Task: estimate the r2SCAN+rVV10 result for Mn2 O6 Ti1 (10-10) (P-31m, No. 162) (film thickness 8.3 Å) (remark: not the ground state; doubtful: it includes the strain energy of another functional's geometry).
Answer: surface energy per unit area 2.2 J/m²

Q: What does PBEsol give for Nb2 Se1 (100) (C2/m, No. 12) (film thickness 20.8 Å)?
A: The surface energy per unit area is 1.1 J/m².

Task: estimate the r2SCAN result for the (100) surface of RbAuSe (Cmcm) (13.5 Å film).
Answer: surface energy per unit area 0.2 J/m²

Task: estimate the HSE06 result for Hg2 S1 Te1 (110) (I-42d, No. 122) (film thickness 4.4 Å) (remark: doubtful: it includes the strain energy of another functional's geometry).
Answer: surface energy per unit area 0.1 J/m²

Task: estimate the r2SCAN result for Au1 Cs1 Te1 (001) (Pmma, No. 51) (film thickness 21.8 Å).
Answer: surface energy per unit area 0.1 J/m²

Task: estimate the HSE06 result for Ge1 Pt2 Y1 (001) (Pnma, No. 62) (film thickness 8.3 Å) (remark: doubtful: it includes the strain energy of another functional's geometry).
Answer: surface energy per unit area 1.4 J/m²

Task: estimate the HSE06 result for the (001) surface of AgAs2 (P21/c) (15.4 Å film) (remark: doubtful: it includes the strain energy of another functional's geometry).
Answer: surface energy per unit area 0.8 J/m²

Q: What does SevenNet-l3i5 (machine-learned potential) give for Mo1 N2 Ti1 (10-10) (P-3m1, No. 164) (film thickness 4.9 Å)?
A: The surface energy per unit area is 1.1 J/m².

Task: estimate the PBEsol result for La1 Rb1 Se2 (11-20) (R-3m, No. 166) (film thickness 4.4 Å).
Answer: surface energy per unit area 0.5 J/m²

Q: What does HSE12 give for a (11-20) slab of ruthenium trioxide (RuO3) (P6_322, No. 182) (film thickness 7.1 Å) (remark: doubtful: it includes the strain energy of another functional's geometry)?
A: The surface energy per unit area is 0.0 J/m².

Q: What does r2SCAN give for Bi1 Ca1 Pd1 (110) (F-43m, No. 216) (film thickness 7.1 Å)?
A: The surface energy per unit area is 0.8 J/m².

Task: estimate the optB86b-vdW result for Ag3 Te1 (11-20) (P6_3/mmc, No. 194) (film thickness 9.2 Å) (remark: doubtful: it includes the strain energy of another functional's geometry).
Answer: surface energy per unit area 0.6 J/m²